TlCaAsCl<sub>6</sub> (space group P312, No. 149) by r2SCAN+rVV10 -> absolute value of the nuclear quadrupole coupling constant of chlorine 25.4 MHz, highest Cl NQR frequency 13.0 MHz
RbMgAcBr<sub>6</sub> (space group P-31c, No. 163) by r2SCAN+rVV10 -> absolute value of the nuclear quadrupole coupling constant of magnesium 0.726 MHz, highest Mg NQR frequency 0.218 MHz, V<sub>zz</sub> at the Ac nucleus 11.2 ×10²¹ V/m², quadrupole asymmetry parameter for actinium 0.00, V<sub>zz</sub> at the Br nucleus -8.50 ×10²¹ V/m², quadrupole asymmetry parameter for bromine 0.86
BaIn<sub>3</sub>Bi<sub>3</sub> (space group R-3, No. 148) by r2SCAN+rVV10 -> absolute value of the nuclear quadrupole coupling constant of indium 114 MHz, highest In NQR frequency 18.2 MHz, V<sub>zz</sub> at the Bi nucleus -28.7 ×10²¹ V/m², quadrupole asymmetry parameter for bismuth 0.85, absolute value of the nuclear quadrupole coupling constant of bismuth 293 MHz, highest Bi NQR frequency 45.9 MHz
Ca<sub>2</sub>BeSi<sub>2</sub>O<sub>7</sub> (space group P-42<sub>1</sub>m, No. 113) by r²SCAN -> absolute value of the nuclear quadrupole coupling constant of beryllium 0.178 MHz, highest Be NQR frequency 0.089 MHz, V<sub>zz</sub> at the Si nucleus 3.67 ×10²¹ V/m², quadrupole asymmetry parameter for silicon 0.52
LaMnSb<sub>3</sub> (space group Pbcm, No. 57) by r2SCAN+rVV10 -> absolute value of the nuclear quadrupole coupling constant of manganese 2.41 MHz, highest Mn NQR frequency 0.671 MHz
C<sub>12</sub>H<sub>10</sub>Cl<sub>2</sub>N<sub>2</sub> (space group P2<sub>1</sub>/c, No. 14) by r2SCAN+rVV10 -> absolute value of the nuclear quadrupole coupling constant of chlorine 67.9 MHz, highest Cl NQR frequency 34.0 MHz
La<sub>4</sub>HfN<sub>5</sub> (space group I4, No. 79) by r²SCAN -> absolute value of the nuclear quadrupole coupling constant of hafnium 2225 MHz, highest Hf NQR frequency 477 MHz
KCrBrCl<sub>2</sub> (space group P4/mmm, No. 123) by r2SCAN+U+rVV10 -> absolute value of the nuclear quadrupole coupling constant of bromine 173 MHz, highest Br NQR frequency 86.6 MHz, V<sub>zz</sub> at the Cl nucleus 12.9 ×10²¹ V/m², quadrupole asymmetry parameter for chlorine 0.07, absolute value of the nuclear quadrupole coupling constant of chlorine 25.6 MHz, highest Cl NQR frequency 12.8 MHz
Ra2FePuO6 (space group Fm-3m) by r2SCAN+U -> absolute value of the nuclear quadrupole coupling constant of oxygen 3.44 MHz, highest O NQR frequency 1.03 MHz
CsRb2PdCl5 (space group P4/mbm) by r2SCAN+rVV10 -> absolute value of the nuclear quadrupole coupling constant of rubidium 14.8 MHz, highest Rb NQR frequency 7.40 MHz
SrCaMg<sub>4</sub>Pt<sub>2</sub> (space group Amm2, No. 38) by r²SCAN -> absolute value of the nuclear quadrupole coupling constant of calcium 3.14 MHz, highest Ca NQR frequency 0.621 MHz
C<sub>10</sub>H<sub>10</sub>BaO<sub>8</sub>S<sub>2</sub> (space group C2/c, No. 15) by r2SCAN+rVV10 -> absolute value of the nuclear quadrupole coupling constant of sulfur 2.50 MHz, highest S NQR frequency 1.31 MHz
PtGaTaO<sub>6</sub> (space group P4<sub>2</sub>nm, No. 102) by r²SCAN -> absolute value of the nuclear quadrupole coupling constant of tantalum 1107 MHz, highest Ta NQR frequency 225 MHz
Ti<sub>4</sub>CuGa (space group Cmmm, No. 65) by r²SCAN -> absolute value of the nuclear quadrupole coupling constant of gallium 1.46 MHz, highest Ga NQR frequency 0.738 MHz
La<sub>2</sub>GaGe (space group P2<sub>1</sub>/m, No. 11) by r²SCAN -> absolute value of the nuclear quadrupole coupling constant of germanium 27.0 MHz, highest Ge NQR frequency 4.33 MHz
ScZrIr<sub>2</sub>Ga<sub>4</sub> (space group Amm2, No. 38) by r²SCAN -> absolute value of the nuclear quadrupole coupling constant of zirconium 37.8 MHz, highest Zr NQR frequency 10.6 MHz